{"formula": "La2O2F", "sg": "P4/nmm", "xc": "r2SCAN+rVV10", "E_f [eV atom⁻¹]": -3.7}
{"formula": "TiNb2Sn intermetallic", "sg": "P4_2/mmc", "xc": "DFT-r2SCAN", "E_f [eV atom⁻¹]": -0.2}
{"formula": "LuCu2 intermetallic", "sg": "Imma", "xc": "DFT-PBE", "E_f [eV atom⁻¹]": -0.3}
{"formula": "K2O", "sg": "I41/amd", "xc": "DFT-HSE06", "E_f [eV atom⁻¹]": -0.9, "lab value": "K2O (cubic, Fm-3m): formation enthalpy = -363.2 kJ/mol, or -1.255 eV/atom (298.15 K)"}
{"formula": "NaSbSe2", "sg": "P2_1/c", "xc": "DFT-r2SCAN", "E_f [eV atom⁻¹]": -0.8}
{"formula": "LuY2O4Br", "sg": "R-3m", "xc": "DFT-HSE06", "E_f [eV atom⁻¹]": -3.4}
{"formula": "CuSO4", "sg": "P2_1/m", "xc": "DFT-r2SCAN", "E_f [eV atom⁻¹]": -1.2, "lab value": "CuSO4 (Pnma): formation enthalpy = -184 kcal/mol (298 K, anhydrous crystalline)"}
{"formula": "CaBeSbH", "sg": "P3m1", "xc": "DFT-PBE", "E_f [eV atom⁻¹]": -0.6}